amorphous InGaZnO4 of low density (5.24 g/cm³), O atom (bonded to 1 In and 3 Zn at 2.05 to 2.07 Å), defect-free, quenched sample 1
functional: r2SCAN with semicore states
remark: such values missed their lab check; a learned potential made the glass
¹⁷O QCC (C_Q): 2.61 MHz

amorphous indium gallium zinc oxide with an atomic ratio of In:Ga:Zn = 1:1:2, O atom (bonded to 4 Zn; 3.06 Å from the defect) at interstitial H (charge -1; as H on metal; nearest metals Ga at 1.6 Å, Zn at 2.1 Å, Zn at 3.0 Å, In at 3.2 Å and Zn at 3.3 Å)
functional: HSE06 on r2SCAN geometries
remark: such values missed their lab check; a learned potential made the glass; usually not the lowest form at this charge; includes a lasting rearrangement of the glass; the sign means little, as η is near 1
¹⁷O QCC (C_Q): 1.16 MHz

amorphous In-Zn-O with In:Zn = 2:1, O atom (bonded to 4 In at 2.12 to 2.27 Å), defect-free quenched configuration #1
functional: r2SCAN with semicore states
remark: such values missed their lab check; a learned potential made the glass
¹⁷O QCC (C_Q): 1.86 MHz

amorphous In-Zn-O with In:Zn = 1:1, O atom (bonded to 4 In; 2.67 Å from the defect) at an O vacancy holding two H (charge +2; as one H on metal and a hydroxyl; the missing O was bonded to 4 In; nearest metals In at 2.0 Å, In at 2.1 Å, In at 2.4 Å, In at 2.6 Å and In at 3.5 Å)
functional: LAK on r2SCAN geometries
remark: such values missed their lab check; a learned potential made the glass
¹⁷O QCC (C_Q): 1.99 MHz

amorphous In-Ga-Zn oxide (In:Ga:Zn = 2:2:1), O atom (bonded to 1 In, 1 Ga and 2 Zn; 3.74 Å from the defect) at interstitial H (charge -1; as a hydroxyl; nearest metals Ga at 2.4 Å, In at 2.4 Å, Zn at 2.5 Å, Zn at 2.7 Å and In at 3.1 Å)
functional: HSE06 on r2SCAN geometries
remark: such values missed their lab check; a learned potential made the glass; metals trap two of the electrons, and in HSE06 such forms are almost never as stable as charge +1; includes a lasting rearrangement of the glass
¹⁷O QCC (C_Q): -3.65 MHz

amorphous In-Ga-Zn oxide (In:Ga:Zn = 5:1:3), O atom (bonded to 2 In and 1 Ga at 1.93 to 2.22 Å), defect-free, quenched sample 3
functional: HSE06 on r2SCAN geometries
remark: such values missed their lab check; a learned potential made the glass
¹⁷O QCC (C_Q): -3.50 MHz

amorphous indium gallium zinc oxide with an atomic ratio of In:Ga:Zn = 2:1:1, O atom (bonded to 2 In and 1 Ga at 1.87 to 2.10 Å), defect-free quenched configuration #3
functional: HSE06 on r2SCAN geometries
remark: such values missed their lab check; a learned potential made the glass
¹⁷O QCC (C_Q): 4.36 MHz

amorphous indium gallium zinc oxide with an atomic ratio of In:Ga:Zn = 3:1:2, O atom (bonded to 2 In and 2 Ga; to 2 In and 1 Ga without the defect; 2.67 Å from the defect) at interstitial H (charge -1; as a hydroxyl; nearest metals Ga at 2.4 Å, In at 2.6 Å, Zn at 2.7 Å, In at 2.7 Å and In at 2.9 Å)
functional: r2SCAN
remark: such values missed their lab check; a learned potential made the glass; metals trap two of the electrons, and in HSE06 such forms are almost never as stable as charge +1; includes a lasting rearrangement of the glass; the sign means little, as η is near 1
¹⁷O QCC (C_Q): 3.13 MHz
EFG tensor asymmetry: 0.91